DFT results

At the HISS level, Te on O's site in β-Ga2O3 in C2/m (on the O site with 3 Ga neighbours at a mean 1.91 Å, net spin 0 μB at charge +6 and 1 μB at charge +5, in a metastable form at charge +6) (remark: it has rearranged away from the named sites; the same atoms are lower as another defect; one charge is never the lowest (negative U); an unsure charge correction) shows a mass-weighted displacement ΔQ between the charge states (+6/+5) of 4.04 amu^½ Å and a largest displacement of an atom between the charge states (+6/+5) of 0.50 Å.
According to r2SCAN+rVV10//rev-vdW-DF2, the reaction Ta(HN(CH3)2)(N(CH3)2)2(NH2)* → Ta(N(CH3)2)2(NH2)* + HN(CH3)2* on N-terminated ε-TaN(10-11) (remark: this method puts whole depositions too far uphill) has a reaction energy (each species adsorbed separately) of -1.04 eV.
At the RPBE//rev-vdW-DF2 level, SiH3F adsorbed on Si-terminated TaSi2(10-12) (remark: the same calculation in rev-vdW-DF2 missed its lab check; some starts fell apart, so it may be short-lived) shows an adsorption energy (negative if bound) of -0.32 eV and a formation energy (against HF(g), SiH4(g) and H2(g)) of -1.30 eV.
According to ωB97X-D3(BJ), gaseous Ru(NH2)3⁺ (singlet, cation of: triamidoruthenium) (remark: a ground state's spin is unsure) has a zero-point energy of 2.173 eV.
At the LDA level, an anatase cell of 8 TiO₂ units with 1 Zn and 2 Sb occupying Ti positions (most favorable arrangement found, no external stress) (remark: the same calculation in r2SCAN+rVV10 missed its lab check; these methods wrongly put other TiO2 phases below rutile) shows an energy relative to the rutile phase of 79.0 meV per formula unit.
At the B2GP-PLYP-D3(BJ)//ωB97X-D3(BJ) level, gaseous AsFBr2 (name: dibromofluoroarsine) (remark: not checked against measurements) shows an adiabatic ionization energy of 10.25 eV, a vertical electron affinity of 0.28 eV, an adiabatic electron affinity of 1.83 eV and an anion vertical detachment energy of 3.73 eV.
According to rev-vdW-DF2, solid Ga2(C11H19N2)(OMe)(Me)4 (C11H19N2 has SMILES CC(C)(C)c1cc(C(C)(C)C)[n-]n1) (molecular solid, P21/c, 4 f.u. per primitive cell) has a density of 1.426 g/cm³ and a lattice constant along the unique axis of 9.054 Å.
According to rev-vdW-DF2, *H₂O → *OH + *H on CH₂CHCH₂*-precovered Mo(110), 2.7 CH₂CHCH₂* nm⁻² (simulation cell of 1.12 nm² in the surface plane) has a O-H distance in the transition state (breaking bond) of 1.30 Å, a magnitude of the transition state's imaginary frequency (rigid slab) of 1276 cm-1, a net Bader charge on the adsorbate in the transition state of -0.49 e and a zero-point correction to the forward barrier of -0.16 eV.
At the HSE06 level, S_N in beta-silicon nitride in P6₃/m (charge -2, spin 1/2, on the N site with 3 Si at a mean 1.74 Å, about C1 symmetry, nucleus: Si with 3 N at 1.77 to 1.85 Å and 1 Si at 2.44 Å, 3.03 Å from the atom with the most spin) (remark: this charge is never the stable one; the isotropic part lacks core polarization) shows an isotropic ²⁹Si hyperfine coupling a of -22.4 MHz and an axial ²⁹Si hyperfine coupling b (A∥ = a + 2b) of -10.9 MHz.
At the RPBE on rescaled r2SCAN geometries level, a freestanding (0001) thin film (t = 4.12 nm) of tungsten carbide in P-6m2 (29 atomic layers, symmetric W termination) (remark: this method missed its lab check on elements' work functions) shows a work function of 4.86 eV.
At the HSE06 on r2SCAN geometries level, P-4m2 Si₃Ge with 3.8×10²⁰ Al atoms/cm³ occupying 3.12% of the Ge positions (ordered alloy, neutral dopants in a periodic supercell, undoped r2SCAN lattice parameters, without SOC) (remark: this method missed its lab check) shows an optical effective mass of the holes of 0.338 m_e and a unscreened plasma energy of 1.24 eV.
At the PBEsol ΔSCF on r2SCAN+rVV10 geometries level, an O atom (bonded to C, and to Ru of the surface) of intact adsorbed HCOOH on (2×2)-O_hcp/Ru(0001) at θ_O = 0.25 (at a coverage of 0.99/nm²) (remark: not checked against measurements) shows a core-level O 1s binding-energy shift (relative to O bonded to C in gaseous HCOOH, after adding the adsorbate-free surface's work function) of -1.43 eV.
According to r²SCAN, B interstitial at the (103)[010] symmetric tilt GB in C11b MoSi₂ (most stable site, solute coverage of 1 atom per 0.99 nm²) has a shortest B-Si distance from the solute of 1.91 Å, a shortest B-Mo distance from the solute of 2.17 Å, a Bader charge of the B solute of -2.34 e and a Voronoi volume of the B solute of 8.8 Å³.
According to B3LYP-D4/C-PCM, aqueous-phase OH⁻ attack cleaving the Sn–N linkage of the Sn(OH)₃-NHSn(OH)₃ cluster representing an oxidized tin nitride surface (hydrolysis reaction, 3 additional explicit waters, etchant concentration 1 mol/L) (remark: this method missed its lab check; the metal has fewer neighbors than in many solids, so may react far more easily than its film; the metal may hold too few waters; ωB97M-V's barriers on metals are below measured ones; forms with a further bridge, which can be much lower, were left out) has a Gibbs energy rise at 25 °C (between the two points that set ωB97M-V's barrier) of 53.6 kJ/mol.
At the r2SCAN+rVV10 level, the reaction GeH4(g) → GeH3* + H* (dissociative adsorption) at the two atoms of one dimer (bare Si and bare Si) on clean Si(001)-(2×1) with one C atom in the nearest equivalent top-layer site not bonded to the reaction site (2.36 nm² slab cell) shows a Ge-Si distance at the transition state (a bond that the reaction forms) of 2.99 Å, a H-Si distance at the transition state (a bond that the reaction forms) of 1.59 Å, a Ge-H distance at the transition state (a bond that the reaction breaks) of 1.82 Å and a lower bound on the transition state's imaginary frequency of 220 cm-1.
According to PBE0-D3(BJ) on r2SCAN+rVV10 geometries, one HF molecule in amorphous Si₃₆F₈O₆₈ representing fluorosilicate glass (SiOF) with 7 at.% F (single-cell bottleneck in a ring containing 7 silicon and 7 oxygen atoms, center-to-nearest-atom distance 2.06 Å in the pristine glass, closest approach 1.77 Å between H and O) (remark: not checked against measurements; the glass is a bond-switching model) has a barrier to permeation (highest point of the easiest path through the glass, relative to the free gas) of 0.09 eV and a barrier to diffusion (highest point of the easiest path through the glass, relative to the lowest site) of 0.49 eV.
At the PBEsol (partly with r2SCAN force constants) + T-matrix and Boltzmann transport level, Mg_Zn in zinc blende ZnSe (neutral defects, 1 × 10²⁰ cm⁻³, 300 K, RTA) (remark: the same calculation in r2SCAN missed its lab check) shows a phonon frequency (below which 50% of the heat is carried) of 1.2 THz and a phonon mean free path (below which 50% of the heat is carried) of 180 nm.
According to RPBE on rescaled PBEsol geometries, a (221) slab of iridium in Fm-3m (unreconstructed (111) vicinal) (remark: not checked against measurements) has a work function of 5.03 eV. In experiments on Ir (phase not stated), the work function is 5.4 eV (value at 0 K, vacuum thermionic emission).
At the rev-vdW-DF2 level, the reaction CH2C* → CH2* + C* on Si-terminated HfSi(210) (axes b < c < a) (remark: this method missed its lab check) shows an activation barrier from the adsorbed reactant of 2.05 eV.
According to RPBE, Al/Al(111), single adatom at an A-type step (remark: the same calculation in r2SCAN+rVV10 missed its lab check on barriers) has a hopping barrier on the upper terrace of 0.023 eV, a hopping barrier along the step's foot of 0.345 eV, a barrier for descending the step by a hop, from its upper edge of 0.370 eV, a Ehrlich-Schwoebel barrier by a hop (descent saddle less terrace saddle) of 0.298 eV, a barrier for descending the step by exchange, from its upper edge of 0.045 eV and a Ehrlich-Schwoebel barrier by exchange (descent saddle less terrace saddle) of -0.027 eV.
According to HSE06, interstitial O near the a-HfO₂/a-InGaZn₄O₇ interface (3.1 Å into the amorphous InGaZn4O7 from interface 1, bonded to 1 Ga + 1 In + 2 Zn at charge 0, bonded to 1 Ga + 1 In + 2 Zn at charge -2, Fermi level at the VBM of amorphous InGaZn4O7, against O2 molecules) (remark: one site in one model; includes a wider rearrangement of the stack; not checked against measurements) has a formation energy (charge 0) of 0.48 eV, a formation energy (charge -1) of 2.68 eV and a formation energy (charge -2) of 4.32 eV.
According to transition-state theory on r2SCAN+rVV10, the reaction O-H* + Ru(tmm)(CO)3 → O-Ru(CO)3(tmm·H)* (Ru(tmm)(CO)3 = tricarbonyl(trimethylenemethane)ruthenium) at a full inhibitor layer of methanesulfonic acid (bound by MeSO3H + OH* → CH3SO3* + H2O; 0.7 per nm²) on SiOCH, modeled as methylated amorphous SiO₂ with 2.8 Si-CH₃ and 1.4 OH per nm² (1.45 nm² periodic slab, gas held at 10 Pa) (remark: not checked against measurements; one patch of a glass that a learned potential made; the slab may have a lower form; with estimated vibrations) has a log10 of the prefactor of the reaction from the adsorbed state in s⁻¹ (250 °C) of 13.1 and a log10 of the rate constant of the reaction from the adsorbed state in s⁻¹ (250 °C) of -10.3.
At the HSE06 on r2SCAN geometries level, an O atom (bonded to 2 Ga and 1 Zn; 2.83 Å from the defect) at interstitial H (charge -1; as a hydroxyl; nearest metals Ga at 2.4 Å, Zn at 2.5 Å, In at 3.1 Å, Ga at 3.4 Å and Zn at 3.7 Å) in amorphous indium gallium zinc oxide with an atomic ratio of In:Ga:Zn = 1:3:2 (remark: such values missed their lab check; a learned potential made the glass; it may ionize in a larger cell; metals trap two of the electrons, and in HSE06 such forms are almost never as stable as charge +1) shows a quadrupole coupling C_Q of ¹⁷O of 5.34 MHz.
At the r²SCAN level, an O atom (bonded to 2 In and 1 Zn; 3.79 Å from the defect) at an O vacancy holding one H (charge -1; as H on metal; the missing O was bonded to 2 Ga and 2 Zn; nearest metals Zn at 1.3 Å, Zn at 1.6 Å, Ga at 2.3 Å, In at 2.8 Å and Ga at 3.2 Å) in a-InGaZnO₄ (cooling rate 3 K/ps) (remark: such values missed their lab check; a learned potential made the glass; it may ionize in a larger cell; metals trap two of the electrons, and in HSE06 such forms are almost never as stable as charge +1) shows a quadrupole coupling C_Q of ¹⁷O of 4.74 MHz and a field-gradient asymmetry η of 0.84.